| formula | theory | result |
|---|---|---|
| film of Cu(111) on hexagonal GaN(0001)A, fit 3 | r²SCAN+rVV10 | smallest cross-interface atomic separation 1.82 Å; interface dipole potential step ΔV -0.564 eV |
| film of Nb3Te(110) on rhombohedral Ga2O3(01-12) | r²SCAN+rVV10 | smallest cross-interface atomic separation 1.91 Å; interface dipole potential step ΔV -1.07 eV |
| film of VTc(100) on SnO2(110) | r²SCAN+rVV10 | smallest cross-interface atomic separation 1.83 Å; interface dipole potential step ΔV -1.83 eV |
| film of CaF2(111) on BAs(111)B, fit 2 | r²SCAN+rVV10 | smallest cross-interface atomic separation 3.14 Å |
| Fm-3m NaH(100) on R3c LiNbO3(11-20) | r²SCAN+rVV10 | smallest cross-interface atomic separation 1.89 Å |
| C2/m CuAl(10-1) on Pnma Sr2Si(010) | r²SCAN+rVV10 | smallest cross-interface atomic separation 2.58 Å; interface dipole potential step ΔV 1.84 eV |
| film of Cd(10-10) on BAs(110) | r²SCAN+rVV10 | smallest cross-interface atomic separation 2.30 Å; interface dipole potential step ΔV -1.21 eV |
| Pmmn Ag3Sn(100) on Fm-3m Li2S(111) | r²SCAN+rVV10 | smallest cross-interface atomic separation 2.80 Å; interface dipole potential step ΔV 1.22 eV |
| I41/amd Mo2N(001) on P-3m1 BaMg2P2(10-11) | r²SCAN+rVV10 | smallest cross-interface atomic separation 2.10 Å; interface dipole potential step ΔV 1.21 eV |
| film of Ta2AlC(0001) on zinc-blende BN(110) | r²SCAN+rVV10 | smallest cross-interface atomic separation 2.10 Å; interface dipole potential step ΔV -0.155 eV |
| film of Cu(100) on orthorhombic CaSnO3(010) | r²SCAN+rVV10 | smallest cross-interface atomic separation 1.99 Å; interface dipole potential step ΔV -0.0716 eV |
| P6/mmm LaZn5(10-10) on Fd-3m Ge(110), fit 3 | r²SCAN+rVV10 | smallest cross-interface atomic separation 2.54 Å; interface dipole potential step ΔV -1.34 eV |
| film of HfN(100) on BeO(11-20) | r²SCAN+rVV10 | smallest cross-interface atomic separation 1.85 Å; interface dipole potential step ΔV -0.944 eV |
| P63/mmc Ru(10-10) on Ibam Ba2ZnBi2(110) | r²SCAN+rVV10 | smallest cross-interface atomic separation 2.74 Å; interface dipole potential step ΔV 2.69 eV |
| film of Ag(110) on IrSb3(110) | r²SCAN+rVV10 | smallest cross-interface atomic separation 2.63 Å |
| Pm-3m Ni3Si(100) on Pm-3m SrTiO3(100) | r²SCAN+rVV10 | smallest cross-interface atomic separation 1.92 Å; interface dipole potential step ΔV 0.807 eV |